{"compound": "LaF(g) + e⁻ → La⁻(g) + F(g)", "method": "B2GP-PLYP-D3(BJ)//ωB97X-D3(BJ)", "remark": "not checked against measurements; an atom's spin-orbit lowering may be too small", "thermochemical threshold at 0 K [eV]": 6.32}
{"compound": "SiF2Cl⁺ + F + 2e⁻ channel in electron ionization of gaseous SiF3Cl", "method": "r2SCAN-D4//ωB97X-D3(BJ)", "remark": "not checked against measurements", "thermochemical threshold at 0 K [eV]": 15.41}
{"compound": "PdO⁺ + Br + 2e⁻ channel in electron ionization of gaseous PdOBr", "method": "B2GP-PLYP-D3(BJ)//ωB97X-D3(BJ)", "remark": "not checked against measurements", "thermochemical threshold at 0 K [eV]": 11.58}
{"compound": "dissociative electron capture by gaseous MnH(CO) to give Mn(CO) + H⁻", "method": "ωB97M-V//ωB97X-D3(BJ)", "remark": "not checked against measurements; a ligand is only loosely held, with no true bond", "thermochemical threshold at 0 K [eV]": 1.38}
{"compound": "the gas-phase ion-pair formation e⁻ + MnMe(CO) → Mn(CO)⁺ + CH3⁻ + e⁻", "method": "r2SCAN-D4//ωB97X-D3(BJ)", "remark": "not checked against measurements; a structure keeps a stray imaginary mode", "thermochemical threshold at 0 K [eV]": 9.36}
{"compound": "gas-phase dissociative electron attachment e⁻ + InMe2(NEt2) → InMe2⁻ + NEt2", "method": "r2SCAN-D4//ωB97X-D3(BJ)", "remark": "not checked against measurements", "thermochemical threshold at 0 K [eV]": 1.21}
{"compound": "gas-phase dissociative ionization e⁻ + Ti(SiMe3)Cl3 → Ti(SiMe3)Cl2 + Cl⁺ + 2 e⁻", "method": "r2SCAN-D4//ωB97X-D3(BJ)", "remark": "not checked against measurements", "thermochemical threshold at 0 K [eV]": 17.74}
{"compound": "the gas-phase dissociative electron attachment e⁻ + CBrI2 → CI2⁻ + Br", "method": "r2SCAN-D4//ωB97X-D3(BJ)", "remark": "not checked against measurements", "thermochemical threshold at 0 K [eV]": 0.21}
{"compound": "gas-phase dissociative ionization e⁻ + 4-FC6H4NH2 → C6H4F (SMILES Fc1cc[c]cc1) + NH2⁺ + 2 e⁻", "system": "parent molecule: 4-fluoroaniline", "method": "PBE0-D3(BJ)//ωB97X-D3(BJ)", "thermochemical threshold at 0 K [eV]": 15.48}
{"compound": "SO2Cl⁻ + Cl dissociation channel of electron attachment to an isolated SO2Cl2 molecule", "method": "CCSD(T)//ωB97X-D3(BJ)", "remark": "not checked against measurements", "thermochemical threshold at 0 K [eV]": -1.63}
{"compound": "electron-impact fragmentation of CH2FCH2 gas into a rearranged CH2FCH⁺ cation and the atomic anion H⁻", "system": "parent molecule: 2-fluoroethyl radical", "method": "PBE0-D3(BJ)//ωB97X-D3(BJ)", "remark": "not checked against measurements", "thermochemical threshold at 0 K [eV]": 10.92}
{"compound": "gas-phase dissociative ionization e⁻ + TaEtCl2 → TaEtCl⁺ (rearranged) + Cl + 2 e⁻", "method": "r2SCAN-D4//ωB97X-D3(BJ)", "remark": "not checked against measurements; a ground state's spin is unsure", "thermochemical threshold at 0 K [eV]": 11.66}
{"compound": "dissociative electron ionisation of an isolated C2F3 molecule giving neutral CF2C, F⁺ and 2 outgoing electrons", "system": "parent molecule: trifluorovinyl radical", "method": "B2GP-PLYP-D3(BJ)//ωB97X-D3(BJ)", "remark": "not checked against measurements", "thermochemical threshold at 0 K [eV]": 21.86}
{"compound": "gas-phase electron-impact dissociative ionization e + ZrCl3(OCH2CF3) → ZrCl3⁺ + OCH2CF3 + 2e", "method": "PBE0-D3(BJ)//ωB97X-D3(BJ)", "remark": "not checked against measurements", "thermochemical threshold at 0 K [eV]": 12.64}
{"compound": "CF2C⁺ + F + 2e⁻ channel in electron ionization of gaseous C2F3", "system": "parent molecule: trifluorovinyl radical", "method": "r2SCAN-D4//ωB97X-D3(BJ)", "remark": "not checked against measurements", "thermochemical threshold at 0 K [eV]": 15.50}
{"compound": "gas-phase dissociative ionization e⁻ + PH(iPr) → P(iPr) + H⁺ + 2 e⁻", "method": "CCSD(T)//ωB97X-D3(BJ)", "remark": "not checked against measurements", "thermochemical threshold at 0 K [eV]": 16.80}
{"compound": "dissociative electron ionisation of an isolated YCl3(NH3) molecule giving neutral YCl2(NH3), Cl⁺ and 2 outgoing electrons", "method": "ωB97M-V//ωB97X-D3(BJ)", "remark": "not checked against measurements", "thermochemical threshold at 0 K [eV]": 18.73}
{"compound": "C2F5⁺ + F + 2e⁻ channel in electron ionization of gaseous C2F6", "system": "parent molecule: hexafluoroethane", "method": "PBE0-D3(BJ)//ωB97X-D3(BJ)", "thermochemical threshold at 0 K [eV]": 14.48}
{"compound": "dissociative electron ionisation of an isolated CH2FCHF molecule giving neutral C2H3F, F⁺ and 2 outgoing electrons", "system": "parent molecule: 1,2-difluoroethyl radical", "method": "PBE0-D3(BJ)//ωB97X-D3(BJ)", "remark": "not checked against measurements", "thermochemical threshold at 0 K [eV]": 19.52}
{"compound": "fragmentation of a free SiO molecule into atomic silicon and the O⁻ anion upon electron capture", "method": "CCSD(T)//ωB97X-D3(BJ)", "remark": "not checked against measurements", "thermochemical threshold at 0 K [eV]": 6.73}
{"compound": "electron attachment to an isolated SiF(OH) molecule with dissociation into neutral SiF and the OH⁻ anion", "method": "CCSD(T)//ωB97X-D3(BJ)", "remark": "not checked against measurements", "thermochemical threshold at 0 K [eV]": 3.73}
{"compound": "gas-phase dissociative electron attachment e⁻ + NbCl4(SMe) → NbCl3(SMe)⁻ + Cl", "method": "ωB97M-V//ωB97X-D3(BJ)", "remark": "not checked against measurements", "thermochemical threshold at 0 K [eV]": 0.54}
{"compound": "electron-impact fragmentation of MgCl(NH2) gas into the positive ion MgCl⁺ and the negative ion NH2⁻", "method": "CCSD(T)//ωB97X-D3(BJ)", "remark": "not checked against measurements", "thermochemical threshold at 0 K [eV]": 10.56}
{"compound": "electron attachment to an isolated WCl(OH) molecule with dissociation into neutral WCl and the OH⁻ anion", "method": "B2GP-PLYP-D3(BJ)//ωB97X-D3(BJ)", "remark": "not checked against measurements; a ground state's spin is unsure", "thermochemical threshold at 0 K [eV]": 3.53}
{"compound": "dissociative electron ionisation of an isolated RuF2Cl2 molecule giving neutral RuF2Cl, Cl⁺ and 2 outgoing electrons", "method": "r2SCAN-D4//ωB97X-D3(BJ)", "remark": "not checked against measurements; a ground state's spin is unsure", "thermochemical threshold at 0 K [eV]": 15.53}
{"compound": "the gas-phase dissociative electron attachment e⁻ + BHI2 → BI2⁻ + H", "method": "CCSD(T)//ωB97X-D3(BJ)", "remark": "not checked against measurements", "thermochemical threshold at 0 K [eV]": 2.32}
{"compound": "CrO2⁺ + F + 2e⁻ channel in electron ionization of gaseous CrO2F", "method": "r2SCAN-D4//ωB97X-D3(BJ)", "remark": "not checked against measurements; the double hybrid and the other functionals disagree", "thermochemical threshold at 0 K [eV]": 14.88}
{"compound": "gas-phase dissociative electron attachment e⁻ + ZrCl3(NHMe) → ZrCl2(NHMe)⁻ + Cl", "method": "B2GP-PLYP-D3(BJ)//ωB97X-D3(BJ)", "remark": "not checked against measurements", "thermochemical threshold at 0 K [eV]": 4.19}
{"compound": "the gas-phase dissociative ionization e⁻ + Y(OH) → Y⁺ + OH + 2 e⁻", "method": "PBE0-D3(BJ)//ωB97X-D3(BJ)", "remark": "not checked against measurements; a ground state's spin is unsure", "thermochemical threshold at 0 K [eV]": 11.68}
{"compound": "GaFCl⁺ + F + 2e⁻ channel in electron ionization of gaseous GaF2Cl", "method": "PBE0-D3(BJ)//ωB97X-D3(BJ)", "remark": "not checked against measurements", "thermochemical threshold at 0 K [eV]": 13.65}
{"compound": "(CH3)2CHNHCH(CH2)CH3⁻ + H dissociation channel of electron attachment to an isolated HNiPr2 molecule", "system": "parent molecule: diisopropylamine", "method": "r2SCAN-D4//ωB97X-D3(BJ)", "remark": "not checked against measurements", "thermochemical threshold at 0 K [eV]": 3.88}
{"compound": "the gas-phase dissociative ionization e⁻ + Mn(EtCp)2 → Mn(EtCp) + EtCp⁺ + 2 e⁻", "method": "r2SCAN-D4//ωB97X-D3(BJ)", "remark": "not checked against measurements; a ground state's spin is unsure", "thermochemical threshold at 0 K [eV]": 10.73}